First-principles data

* K5(CN2)3 (space group Im-3m): DFT-r2SCAN ratio of absorption cross-section to particle volume for a small sphere suspended in water at wavelengths of 400 to 700 nm 0.04 μm²/μm³, ratio of absorption cross-section to particle volume for a small sphere suspended in water at wavelengths of 700 to 1350 nm 0.19 μm²/μm³
* ScTiPd4Al2 (space group P4/mmm): DFT-r2SCAN ratio of absorption cross-section to particle volume for a small sphere suspended in water at wavelengths of 400 to 700 nm 20 μm²/μm³, ratio of absorption cross-section to particle volume for a small sphere suspended in water at wavelengths of 700 to 1350 nm 6.9 μm²/μm³
* HfTaFe2 (space group P4/mmm): DFT-r2SCAN ratio of absorption cross-section to particle volume for a small sphere suspended in water at wavelengths of 400 to 700 nm 10 μm²/μm³, ratio of absorption cross-section to particle volume for a small sphere suspended in water at wavelengths of 700 to 1350 nm 4.8 μm²/μm³
* Sr2Ag4ZnIn3 (space group P-4m2): DFT-r2SCAN ratio of absorption cross-section to particle volume for a small sphere suspended in water at wavelengths of 400 to 700 nm 36 μm²/μm³, ratio of absorption cross-section to particle volume for a small sphere suspended in water at wavelengths of 700 to 1350 nm 3.6 μm²/μm³